{"formula": "BeMgTe2 (100)", "sg": "I-42d", "xc": "DFT-r2SCAN", "surface energy σ [J m-2]": 0.54}
{"formula": "Rb2Zn2O3", "sg": "C2/m", "case": "(001) surface", "xc": "DFT-r2SCAN", "surface energy σ [J m-2]": 0.25}
{"formula": "InPd3Sc4 (01-12)", "sg": "R-3m", "xc": "DFT-r2SCAN", "surface energy σ [J m-2]": 1.31}
{"formula": "Y5Te3 (011)", "sg": "Pnma", "xc": "DFT-r2SCAN", "surface energy σ [J m-2]": 0.62}
{"formula": "Lu3GdO6 (011)", "sg": "Ibca", "xc": "DFT-r2SCAN", "surface energy σ [J m-2]": 1.40}
{"formula": "Al2CuTc (111)", "sg": "P4/mmm", "xc": "DFT-r2SCAN", "surface energy σ [J m-2]": 1.80}
{"formula": "Tm4Ir7Ge6", "sg": "Im-3m", "case": "(321) surface", "xc": "DFT-r2SCAN", "surface energy σ [J m-2]": 1.97}
{"formula": "Ti4Zr4Pb7SrO24 (001)", "sg": "Fmm2", "xc": "DFT-r2SCAN", "remark": "may be polar", "surface energy σ [J m-2]": 0.87}
{"formula": "Cu2DyGe2 (112)", "sg": "I4/mmm", "xc": "DFT-PBEsol", "surface energy σ [J m-2]": 1.39}
{"formula": "Ir3Sr2O8 (31-1)", "sg": "C2/m", "xc": "DFT-r2SCAN", "surface energy σ [J m-2]": 1.07}
{"formula": "HfTeO5 (110)", "sg": "Cc", "xc": "r2SCAN+rVV10", "remark": "may be polar", "surface energy σ [J m-2]": 1.51}
{"formula": "Ti2CaN3 (10-13)", "sg": "P-3m1", "xc": "DFT-r2SCAN", "surface energy σ [J m-2]": 1.38}